Calculated properties

- clean m-HfO2(-111), surface Hf atom (bonded to 6 O, and to O of the adsorbate; 1.3 Å below the adsorbate-free surface's top heavy atom) beside intact adsorbed CO2, coverage 0.76 per nm²: r²SCAN ΔSCF on r²SCAN+rVV10 geometries (remark: its lab check passed, but had no case like this; its calibration, in a metal, may not carry over; less sure for a transition metal in a compound) core-level Hf 4f7/2 binding energy (from the vacuum level of the adsorbate-free surface, calibrated to one measured line) 21.69 eV